Measurements on ZrZn2 (Fd-3m) find a formation enthalpy of -148 kJ/mol (298 K). With PET-OMat-S (machine-learned potential), we obtain for C15 ZrZn2 (Fd-3m, cubic) an energy of formation of -0.30 eV per atom.
Calculations on Cd2Mn3Te5 (R3m, rhombohedral) with PET-OMat-S (machine-learned potential) (remark: not the ground state) yield an energy of formation of -0.24 eV per atom.
Calculations on SnWO5 (Pm) with r2SCAN yield an energy of formation of -1.95 eV per atom.
With PET-OMAD-S (machine-learned potential), we obtain for WMoN2 (P3m1) an energy of formation of -0.28 eV per atom.
With PBEsol, we obtain for HfSn2 (P6222, hexagonal) an energy of formation of -0.38 eV per atom.
With PET-OMAD-S (machine-learned potential), we obtain for ordered Mg0.2Hg0.8Te (I-4m2, tetragonal) an energy of formation of -0.27 eV per atom.
Calculations on In3Ga3Te5Se (Pm, monoclinic) with LDA (remark: doubtful: it includes the strain energy of another functional's geometry) yield an energy of formation of -0.26 eV per atom.
Calculations on WSiC2 (P63mc) with PBE (remark: doubtful: it includes the strain energy of another functional's geometry) yield an energy of formation of 0.28 eV per atom.
Calculations on Zn6GaAl3O12 (Cm) with MACE-MPA-0 (machine-learned potential) yield an energy of formation of -2.09 eV per atom.
With PBEsol, we obtain for ZrSn3S8 (R-3m, rhombohedral) an energy of formation of -0.66 eV per atom.
Calculations on TaNO (C2/m, monoclinic) with rSCAN (remark: doubtful: it includes the strain energy of another functional's geometry) yield an energy of formation of -2.18 eV per atom.
With PET-OMat-S+D3(BJ) (machine-learned potential), we obtain for Y3Sc2InN6 (P3m1, trigonal) an energy of formation of -1.62 eV per atom.
With PET-MAD-S 1.6 (machine-learned potential), we obtain for Mo2WC3 (R32) an energy of formation of -0.19 eV per atom.
Calculations on ordered CdS0.5Se0.5 (P4/mmm, tetragonal) with r2SCAN yield an energy of formation of -0.69 eV per atom.
With PET-OMat-S (machine-learned potential), we obtain for TiVGeSi3 (C222, orthorhombic) an energy of formation of -0.44 eV per atom.
Calculations on Ga3Al3As2Sb4 (Cm, monoclinic) with PBEsol yield an energy of formation of -0.16 eV per atom.